r²SCAN run on Hf2CrFe3 (R-3m) finished: logarithmic volume derivative of the magnetic moment = 1.84, bulk modulus of elasticity = 144 GPa
r²SCAN run on cubic double perovskite Ba2IrO6Y finished: logarithmic volume derivative of the magnetic moment = 0.08, bulk modulus of elasticity = 152 GPa
r²SCAN run on Co2GaIr2Ti2Zn (P-4m2, #115) finished: logarithmic volume derivative of the magnetic moment = 1.74, bulk modulus of elasticity = 204 GPa
r²SCAN run on Ba8NiSr6 (R-3, #148) finished: logarithmic volume derivative of the magnetic moment = 0.09, bulk modulus of elasticity = 10.4 GPa